Ni₆ScAsP₃ (space group P-6m2) was studied in DFT (r2SCAN), where its electronic density of states near the Fermi level (within about 0.4 eV) equals 0.515 states/eV per atom.
Within DFT-PBEsol, PtMn₃N (space group P-4m2) is found to have an electronic density of states near the Fermi level (within about 0.4 eV) of 0.819 states/eV per atom and a largest on-site spin moment of 2.816 μ_B.
Within DFT-PBEsol, Pb₅HfC₃Ge₃ (space group P3m1) (under 8 GPa pressure) is found to have an electronic density of states near the Fermi level (within about 0.4 eV) of 0.418 states/eV per atom.
TaZr₃Si₈ (space group C222) was studied in DFT-PBE, where its electronic density of states near the Fermi level (within about 0.4 eV) equals 0.254 states/eV per atom.
Ta5HfN6 (space group P-62m) was studied in rSCAN, where its electronic density of states near the Fermi level (within about 0.4 eV) equals 0.131 states/eV per atom.
Within DFT (LDA), germanium disulfide (GeS₂) (space group Pa-3) is found to have an electronic density of states near the Fermi level (within about 0.4 eV) of 0.434 states/eV per atom, a Hill-averaged shear modulus G_H of 24.57 GPa and a modulus of elasticity (Hill average) of 67.53 GPa. Experiment gives GeS2 (amorphous) a shear modulus of 6.06 GPa (glass, listed for glass transition range) and a Young's modulus of 20 GPa.
VTi₅O₁₀ (space group Amm2) was studied in DFT (LDA), where its electronic density of states near the Fermi level (within about 0.4 eV) equals 0.678 states/eV per atom, its degree of spin polarisation around E_F equals 5.06 % and its largest on-site spin moment equals 1.758 μ_B.
Within DFT-PBEsol, CoMnP (space group Pnma) is found to have an electronic density of states near the Fermi level (within about 0.4 eV) of 0.540 states/eV per atom, a degree of spin polarisation around E_F of -15.54 % and a largest on-site spin moment of 2.579 μ_B.
Within DFT (r2SCAN), NbHf₃O₈ (space group Amm2) is found to have an electronic density of states near the Fermi level (within about 0.4 eV) of 0.308 states/eV per atom.
Within DFT-PBEsol, Ti2SiGe3 (space group C222) is found to have an electronic density of states near the Fermi level (within about 0.4 eV) of 0.357 states/eV per atom and a total energy with respect to the C2-ordered phase of -2.362 meV/atom.
Within DFT (r2SCAN), Sb (space group Cmmm) is found to have an electronic density of states near the Fermi level (within about 0.4 eV) of 0.501 states/eV per atom and a relative total energy (I41/amd phase taken as zero) of -115.5 meV/atom.
Within DFT (r2SCAN), CSi3 (space group Pm) is found to have an electronic density of states near the Fermi level (within about 0.4 eV) of 0.156 states/eV per atom.
Within DFT-PBEsol, Al₃Zr₄C₆ (space group P6₃/mmc) (uniaxial strain ∥ [11-20]: +1%) is found to have an electronic density of states near the Fermi level (within about 0.4 eV) of 0.097 states/eV per atom, an elastic strain energy of 1.388 meV/atom and a σ (uniaxial, tension positive) of 3.744 GPa.
Within DFT (LDA), NiPt₄Mo₂Si₅ (space group Pm) (uniaxial strain ∥ [001]: +1%) is found to have an electronic density of states near the Fermi level (within about 0.4 eV) of 0.462 states/eV per atom.
Within PBE+D3(BJ), W₃TaS₆Te₂ (space group P-6m2) (biaxial ε_∥ = -1.5%, (0001) plane) is found to have an electronic density of states near the Fermi level (within about 0.4 eV) of 0.208 states/eV per atom, an elastic strain energy of 7.573 meV/atom and a mean in-plane normal stress in the tension-positive convention of -4.092 GPa.
Within DFT-PBE, PtFe₂Ru (space group P4/mmm) is found to have an electronic density of states near the Fermi level (within about 0.4 eV) of 0.975 states/eV per atom and a largest on-site spin moment of 2.599 μ_B.